First-principles data

Task: estimate the HSE06-D3(BJ)//r2SCAN+rVV10 with a ωB97M-V cluster correction result for the etch step (*N)2(*NH)SiF + HCl(g) → (*N)2SiClF···*NH2 (HCl adding across the Si-N back bond (to *NH)) on (0001)-oriented β-Si<sub>3</sub>N<sub>4</sub> covered by OH and NH species at respective areal densities of 6.0 and 6.0 per nm² (1.50 nm² slab model) (remark: not checked against measurements; the surface is metastable, as it has a lower form).
Answer: adsorption energy E<sub>ads</sub> before reaction (negative = exothermic) -0.36 eV

Task: estimate the rev-vdW-DF2 result for H* on Si-terminated IrSi(011) (b < a < c) pre-covered with 10.2 P nm⁻² (lateral cell area: 1.57 nm²) (remark: the surface itself rearranges).
Answer: q<sub>Bader</sub>(ads) -0.41 e, work function shift upon adsorption -0.01 eV and highest harmonic wavenumber of the adsorbate 2198 cm^-1